When Pd on Ga's site in zinc-blende GaAs (F-43m) (charge -1, spin 1, about C3v symmetry, nucleus: As with 4 Ga at 2.44 to 2.45 Å, 6.25 Å from the atom with the most spin, mean of 3 alike) is calculated with PBEsol on HSE06 geometries (remark: the ground state is unsure; sensitive to the k-mesh), the Voronoi spin population of the atom is 0.016 electrons.
We ran r2SCAN on HSE06 geometries on a Co interstitial defect in diamond cubic Si (Fd-3m, No. 227) (charge 0, spin 1/2, about D3d symmetry, nucleus: Si with 4 Si at 2.36 Å, 5.9 Å from the atom with the most spin, mean of 12 alike) (remark: not HSE06's ground state) and found that its Voronoi spin population of the atom is -0.003 electrons.
We ran PBEsol on HSE06 geometries on F on the O site complexed with Zr on the Y site in cubic Y2O3 (Ia-3, No. 206) (charge -1, spin 1/2, on the Y site with 6 O at a mean 2.28 Å, about C1 symmetry, nucleus: Y with 6 O at 2.24 to 2.39 Å, 3.77 Å from the atom with the most spin) and found that its Voronoi spin population of the atom is 0.137 electrons.
We ran DD-PBE0 on HSE06 geometries on Lu on the Hf site complexed with Ti on the Hf site in monoclinic HfO2 (P2_1/c, No. 14) (charge +1, spin 1, about C1 symmetry, nucleus: Lu with 7 O at 2.14 to 2.30 Å, part of the defect, 3.88 Å from the atom with the most spin) and found that its Voronoi spin population of the atom is -0.004 electrons.
When N on the O site complexed with a H interstitial defect in hexagonal La2O3 (charge -1, spin 1/2, on the O site with 6 La at a mean 2.73 Å, about C3v symmetry, nucleus: La with 6 O at 2.36 to 2.78 Å, 1 H at 2.38 Å and 1 N at 2.83 Å, 2.38 Å from the atom with the most spin, mean of 3 alike) is calculated with PBEsol on HSE06 geometries (remark: this charge is never the stable one), the Voronoi spin population of the atom is 0.061 electrons.
We ran r2SCAN on HSE06 geometries on Os on the Ti site in rutile TiO2 (charge -1, spin 1/2, about C2h symmetry, nucleus: Ti with 6 O at 1.93 to 2.03 Å, 3.58 Å from the atom with the most spin, mean of 4 alike) and found that its Voronoi spin population of the atom is 0.012 electrons.
We ran r2SCAN on HSE06 geometries on Mg on the Si site complexed with a F interstitial defect in 4H-SiC (4H polytype, charge 0, spin 1/2, on the quasi-cubic site of Si, about Cs symmetry, nucleus: C with 4 Si at 1.86 to 1.89 Å, 2.92 Å from the atom with the most spin, mean of 2 alike) and found that its Voronoi spin population of the atom is 0.019 electrons.
We ran PBEsol on HSE06 geometries on Ir on the Al site in alpha-Al2O3 (charge +1, spin 1/2, about C3 symmetry, nucleus: Ir with 6 O at 1.97 to 1.99 Å, part of the defect and with the most spin) and found that its Voronoi spin population of the atom is 0.616 electrons.
When Ti on the Ga site in zinc blende GaP (charge -1, spin 1, about Td symmetry, nucleus: P with 3 Ga at 2.33 Å and 1 Ti at 2.45 Å, 2.45 Å from the atom with the most spin, mean of 4 alike) is calculated with hybrid DFT (HSE06), the Voronoi spin population of the atom is 0.025 electrons, the s-projected spin magnetization within the atom's PAW sphere is -0.005 electrons, the local p-channel spin population (PAW-sphere projection) is -0.022 electrons and the N_d↑ − N_d↓ in the atom's PAW sphere is 0.012 electrons.
We ran hybrid DFT (HSE06) on a Si-on-Hf antisite complexed with a vacant O site in zircon-type HfSiO4 (charge -1, spin 1/2, about C1 symmetry, nucleus: Si with 3 O at 1.74 to 1.76 Å, part of the defect and with the most spin) and found that its Voronoi spin population of the atom is 0.626 electrons, its s-projected spin magnetization within the atom's PAW sphere is 0.252 electrons, its local p-channel spin population (PAW-sphere projection) is 0.146 electrons and its N_d↑ − N_d↓ in the atom's PAW sphere is 0.004 electrons.
When Mn on Ga's site next to interstitial H in wurtzite GaN (P63mc) (charge +1, spin 2, about Cs symmetry, nucleus: Mn with 4 N at 1.89 to 2.43 Å, 1 H at 1.94 Å and 2 Ga at 2.72 Å, part of the defect and with the most spin) is calculated with PBEsol on HSE06 geometries, the Voronoi spin population of the atom is 3.388 electrons.
When Ti on the Hf site complexed with Y on the Hf site in ordered Hf0.5Zr0.5O2 (Pc, No. 7) (polar orthorhombic phase, Hf and Zr in alternate (001) planes, charge 0, spin 1/2, about C1 symmetry, nucleus: Ti with 7 O at 1.87 to 2.35 Å, part of the defect, 2.14 Å from the atom with the most spin) is calculated with hybrid DFT (HSE06) (remark: a lower, rearranged state exists), the Voronoi spin population of the atom is -0.039 electrons, the s-projected spin magnetization within the atom's PAW sphere is -0.002 electrons, the local p-channel spin population (PAW-sphere projection) is -0.003 electrons and the N_d↑ − N_d↓ in the atom's PAW sphere is -0.037 electrons.
When Be on the Ga site complexed with Cl on the O site in monoclinic Ga2O3 (charge +1, spin 1/2, on the Ga site with 4 O at a mean 1.84 Å and the O site with 3 Ga at a mean 1.91 Å, about C1 symmetry, nucleus: Ga with 4 O at 1.82 to 1.94 Å, 1.94 Å from the atom with the most spin) is calculated with DD-PBE0 on HSE06 geometries, the Voronoi spin population of the atom is -0.006 electrons.
When Sb on Ge's site next to a vacancy of Ge in rutile GeO2 (P42/mnm) (charge -2, spin 1/2, about C1 symmetry, nucleus: Sb with 6 O at 1.86 to 2.04 Å, part of the defect, 4.44 Å from the atom with the most spin) is calculated with DD-PBE0 on HSE06 geometries, the Voronoi spin population of the atom is 0.000 electrons.
We ran hybrid DFT (HSE06) on Fe on Mg's site in MgO (Fm-3m) (charge +2, spin 2, about D4h symmetry, nucleus: Fe with 6 O at 1.90 to 2.09 Å, part of the defect and with the most spin) and found that its Voronoi spin population of the atom is 3.638 electrons, its s-projected spin magnetization within the atom's PAW sphere is 0.018 electrons, its local p-channel spin population (PAW-sphere projection) is 0.025 electrons and its N_d↑ − N_d↓ in the atom's PAW sphere is 3.572 electrons.
We ran DD-PBE0 on HSE06 geometries on vanadium on the Si site in beta-Si3N4 (charge -1, spin 1, about Cs symmetry, nucleus: Si with 4 N at 1.68 to 1.74 Å, 3.07 Å from the atom with the most spin) and found that its Voronoi spin population of the atom is 0.006 electrons.